{"formula": "hydroxylated (101) face of α-cristobalite SiO2 with 4.9 OH nm⁻² present as single silanols", "case": "band of the O-H stretch of weakly hydrogen-bonded OH bonded to Si (the higher in wavenumber of 2 such; 2 modes per cell) at the reacting site after the step O-Ru(C5H5)* + HCOOH → O-Ru(O2CH)* + CpH (earlier: RuCp2 binds at O-H and loses Cp as CpH), 1.6 nm² cell", "xc": "r2SCAN+rVV10", "remark": "such values missed their lab check in r2SCAN+rVV10; the product may have lower forms", "harmonic vibrational frequency (intensity-weighted average) [cm-1]": 3751, "harmonic vibrational frequency upon H-to-D isotopic substitution [cm-1]": 2732}